Q: What does PBE give for monoclinic AlGaO3?
A: The density ρ is 4.968 g cm⁻³, the avg. NN distance r_NN is 1.851 Å, the lattice parameter along the a axis is 10.86 Å, the b-axis length is 2.949 Å, the c lattice constant is 6.277 Å and the conventional-cell β is 105.8 deg.

In the lab, VFe (Pm-3m) shows a = 2.91 Å (CsCl type).
Task: estimate the PBEsol result for VFe (Pm-3m).
Answer: density ρ 7.754 g cm⁻³, avg. NN distance r_NN 2.458 Å, lattice parameter along the a axis 2.838 Å and V-site bond length averaged over the 8 nearest neighbours 2.458 Å

Q: What does PBE give for SrPbZrSnO6 (I-4)?
A: The density ρ is 7.096 g cm⁻³, the avg. NN distance r_NN is 2.198 Å, the lattice parameter along the a axis is 5.802 Å, the c lattice constant is 8.353 Å and the Sn-site bond length averaged over the 6 nearest neighbours is 2.084 Å.

Task: estimate the PBEsol result for InCu3S3 (R-3).
Answer: density ρ 5.588 g cm⁻³, avg. NN distance r_NN 2.367 Å, lattice parameter along the a axis 6.516 Å, c lattice constant 19.48 Å and In-site bond length averaged over the 6 nearest neighbours 2.685 Å

Task: estimate the PBEsol result for NaCu3O2 (R-3m).
Answer: density ρ 4.718 g cm⁻³, avg. NN distance r_NN 1.888 Å, lattice parameter along the a axis 6.003 Å, c lattice constant 8.312 Å and Na-site bond length averaged over the 2 nearest neighbours 2.191 Å

Q: What does PBE give for CuCrO2 (C2/m)?
A: The density ρ is 5.551 g cm⁻³, the avg. NN distance r_NN is 1.894 Å, the lattice parameter along the a axis is 5.081 Å, the b-axis length is 3.009 Å, the c lattice constant is 6.000 Å and the conventional-cell β is 105.8 deg.

Q: What does PBEsol give for Ag4PdNiSn2 (P-4m2)?
A: The density ρ is 10.32 g cm⁻³, the avg. NN distance r_NN is 2.762 Å, the lattice parameter along the a axis is 4.179 Å, the c lattice constant is 7.681 Å and the Pd-site bond length averaged over the 12 nearest neighbours is 2.810 Å.

Q: What does PBEsol give for TaMoCN (Cm)?
A: The density ρ is 12.03 g cm⁻³, the avg. NN distance r_NN is 2.168 Å, the lattice parameter along the a axis is 7.576 Å, the b-axis length is 2.918 Å, the c lattice constant is 5.052 Å and the conventional-cell β is 131.5 deg.

Q: What does PBE+D3(BJ) give for Se5Te (C2)?
A: The density ρ is 5.657 g cm⁻³, the avg. NN distance r_NN is 2.490 Å, the lattice parameter along the a axis is 12.67 Å, the b-axis length is 4.081 Å, the c lattice constant is 7.134 Å and the conventional-cell β is 123.7 deg.

As measured, LaN (Fm-3m) has a density of 6.73 g/cm³ (cubic, 298 K) and a = 5.302 Å (NaCl type).
Task: estimate the PBEsol result for rock-salt LaN (Fm-3m).
Answer: density ρ 7.006 g cm⁻³, avg. NN distance r_NN 2.627 Å, lattice parameter along the a axis 5.253 Å and N-site bond length averaged over the 6 nearest neighbours 2.627 Å

Experiment gives CO2 (solid, Pa-3) a density of 1.565 g/cm³ (193 K).
Task: estimate the PBE result for CO2 (P6_322).
Answer: density ρ 2.719 g cm⁻³, avg. NN distance r_NN 1.388 Å, lattice parameter along the a axis 4.118 Å, c lattice constant 7.324 Å and C-site bond length averaged over the 4 nearest neighbours 1.396 Å

Q: What does PBE give for CsAuC2N2 (R-3)?
A: The density ρ is 3.354 g cm⁻³, the avg. NN distance r_NN is 1.656 Å, the lattice parameter along the a axis is 8.604 Å, the c lattice constant is 26.55 Å and the Cs-site bond length averaged over the 6 nearest neighbours is 3.277 Å.

When CdS (P63mc) is measured, the density is 4.82 g/cm³ (greenockite, hexagonal) and a = 4.137 Å (hexagonal).
Q: What does PBE give for wurtzite CdS (P6_3mc)?
A: The density ρ is 4.584 g cm⁻³, the avg. NN distance r_NN is 2.570 Å, the lattice parameter along the a axis is 4.204 Å, the c lattice constant is 6.840 Å and the S-site bond length averaged over the 4 nearest neighbours is 2.571 Å.

Task: estimate the PBE result for H2TaNbO6 (R3).
Answer: density ρ 6.706 g cm⁻³, avg. NN distance r_NN 1.560 Å, lattice parameter along the a axis 4.687 Å, c lattice constant 14.52 Å and H-site bond length averaged over the 6 nearest neighbours 2.183 Å

Q: What does rev-vdW-DF2 give for Ga2AsBr (P-6m2)?
A: The density ρ is 3.891 g cm⁻³, the avg. NN distance r_NN is 2.607 Å, the lattice parameter along the a axis is 4.003 Å, the c lattice constant is 18.10 Å and the As-site bond length averaged over the 3 nearest neighbours is 2.400 Å.

Q: What does PBEsol give for Ru4Mo3 (R-3m)?
A: The density ρ is 11.54 g cm⁻³, the avg. NN distance r_NN is 2.709 Å, the lattice parameter along the a axis is 2.719 Å, the c lattice constant is 46.68 Å and the Mo-site bond length averaged over the 12 nearest neighbours is 2.723 Å.

Q: What does PBEsol give for MgZnAl4O8 (F-43m)?
A: The density ρ is 4.067 g cm⁻³, the avg. NN distance r_NN is 1.923 Å, the lattice parameter along the a axis is 8.102 Å and the Al-site bond length averaged over the 6 nearest neighbours is 1.920 Å.

Q: What does r²SCAN give for CuPt-ordered InAs0.5Sb0.5?
A: The density ρ is 5.557 g cm⁻³, the avg. NN distance r_NN is 2.697 Å, the lattice parameter along the a axis is 4.481 Å, the c lattice constant is 21.98 Å and the shortest In nearest-neighbor distance is 2.646 Å.

Task: estimate the PBE result for LaGdH6 (R-3m).
Answer: density ρ 6.337 g cm⁻³, avg. NN distance r_NN 2.293 Å, lattice parameter along the a axis 3.821 Å, c lattice constant 18.79 Å and Gd-site bond length averaged over the 8 nearest neighbours 2.300 Å

Task: estimate the PBEsol result for Si2Bi3PO14 (P1).
Answer: density ρ 6.058 g cm⁻³, avg. NN distance r_NN 1.760 Å, lattice parameter along the a axis 5.205 Å, b-axis length 6.254 Å, c lattice constant 8.029 Å and Bi-site bond length averaged over the 4 nearest neighbours 2.103 Å

Q: What does PBEsol give for Fe6SnPb2Si3 (P3m1)?
A: The density ρ is 8.729 g cm⁻³, the avg. NN distance r_NN is 2.419 Å, the lattice parameter along the a axis is 5.163 Å, the c lattice constant is 7.849 Å and the Pb-site bond length averaged over the 6 nearest neighbours is 2.586 Å.

Task: estimate the LDA result for PbSiGe2 (P2).
Answer: density ρ 7.698 g cm⁻³, avg. NN distance r_NN 2.625 Å, lattice parameter along the a axis 2.976 Å, b-axis length 7.604 Å, c lattice constant 3.915 Å and conventional-cell β 112.1 deg

Task: estimate the PBE+D3(BJ) result for CdCaAsCl (P-6m2).
Answer: density ρ 3.879 g cm⁻³, avg. NN distance r_NN 2.685 Å, lattice parameter along the a axis 4.650 Å, c lattice constant 6.009 Å and avg. 1NN shell distance (Ca site) 2.685 Å

Q: What does PBEsol give for LiPdIn2 (Fm-3m)?
A: The density ρ is 8.267 g cm⁻³, the avg. NN distance r_NN is 2.818 Å, the lattice parameter along the a axis is 6.508 Å and the In-site bond length averaged over the 8 nearest neighbours is 2.818 Å.

Q: What does PBEsol give for ordered Ga0.8In0.2N (R-3m)?
A: The density ρ is 7.688 g cm⁻³, the avg. NN distance r_NN is 2.139 Å, the lattice parameter along the a axis is 3.044 Å, the c lattice constant is 37.44 Å and the Ga-site bond length averaged over the 6 nearest neighbours is 2.129 Å.

In experiments on GeTe (R3m), the density is 6.14 g/cm³.
Task: estimate the rev-vdW-DF2 result for GeTe (F-43m).
Answer: density ρ 4.425 g cm⁻³, avg. NN distance r_NN 2.901 Å, lattice parameter along the a axis 6.698 Å and shortest Ge nearest-neighbor distance 2.901 Å

In experiments on ZnTe (sphalerite, F-43m), the density is 5.68 g/cm³.
Q: What does PBEsol give for ZnTe (R3m)?
A: The density ρ is 5.734 g cm⁻³, the avg. NN distance r_NN is 2.627 Å, the lattice parameter along the a axis is 4.293 Å, the c lattice constant is 10.51 Å and the shortest Zn nearest-neighbor distance is 2.627 Å.

Q: What does PBEsol give for Mo3Nb2Cr3N8 (Pm) (remark: not the ground state)?
A: The density ρ is 8.074 g cm⁻³, the avg. NN distance r_NN is 2.059 Å, the lattice parameter along the a axis is 5.108 Å, the b-axis length is 2.964 Å, the c lattice constant is 10.21 Å and the conventional-cell β is 99.25 deg.

Task: estimate the PBE result for Ga2Pb (Fd-3m).
Answer: density ρ 8.183 g cm⁻³, avg. NN distance r_NN 3.087 Å, lattice parameter along the a axis 8.256 Å and Ga-site bond length averaged over the 6 nearest neighbours 2.919 Å

Task: estimate the PBEsol result for MoIrSi (F-43m).
Answer: density ρ 10.74 g cm⁻³, avg. NN distance r_NN 2.514 Å, lattice parameter along the a axis 5.805 Å and Ir-site bond length averaged over the 8 nearest neighbours 2.514 Å

Q: What does PBE give for LiScF4 (R-3m)?
A: The density ρ is 3.080 g cm⁻³, the avg. NN distance r_NN is 2.124 Å, the lattice parameter along the a axis is 3.723 Å, the c lattice constant is 17.23 Å and the Li-site bond length averaged over the 8 nearest neighbours is 2.328 Å.

Task: estimate the r²SCAN result for NaBiTe2 (R-3m).
Answer: density ρ 6.136 g cm⁻³, avg. NN distance r_NN 3.182 Å, lattice parameter along the a axis 4.482 Å, c lattice constant 22.74 Å and shortest Bi nearest-neighbor distance 3.156 Å